Computed values

PBE+U gives neutral copper in an interstitial position (Cu_i) in grattarolaite (Fe3PO7) (space group R3m, rhombohedral) (simulation box of 33 atoms) (remark: not the ground state) a net spin moment of the cell of 44 μB and a largest spin moment on one atom of 4.261 μB.
PBEsol gives a carbon-on-nitrogen substitution (C_N) in Ge3N4 (space group I-43d, cubic) (1 of 16 replaced) a net spin moment of the cell of 1 μB and a largest spin moment on one atom of 0.355 μB.
PBEsol predicts that an arsenic-on-sulfur substitution (As_S) (site 4 of 4) in SrB4S7 (space group Pmn2_1, orthorhombic) (3.57% As doping) has a net spin moment of the cell of 1.003 μB and a largest spin moment on one atom of 0.335 μB.
r2SCAN predicts that a neutral gallium monovacancy (V_Ga) (site 1 of 3) in InGa3O6 (space group R3, rhombohedral) (simulation box of 40 atoms) has a net spin moment of the cell of 3 μB and a largest spin moment on one atom of 0.533 μB.
PBEsol predicts that a nickel-on-boron substitution (Ni_B) in calcite-type ScBO3 (1 of 8 replaced) has a net spin moment of the cell of 2.999 μB and a largest spin moment on one atom of 1.693 μB.
PBE gives a cadmium-on-aluminum substitution (Cd_Al) (site 2 of 3) in Be2Al3GaO8 (space group Pm, monoclinic) (1 of 9 replaced) a net spin moment of the cell of 1 μB and a largest spin moment on one atom of 0.436 μB.
revPBE+D3(BJ) gives a carbon-on-nitrogen substitution (C_N) (next to 3 Ge and 1 Si) in Ge3Si3N8 (space group R-3m, rhombohedral) (1 of 16 replaced) (remark: doubtful) a net spin moment of the cell of 0.103 μB and a largest spin moment on one atom of 0.053 μB.
PBE+D3(BJ) predicts that a neutral gallium monovacancy (V_Ga) (site 1 of 2) in Ga5AlN6 (space group P31m, trigonal) (simulation box of 36 atoms) has a net spin moment of the cell of 3 μB and a largest spin moment on one atom of 0.657 μB.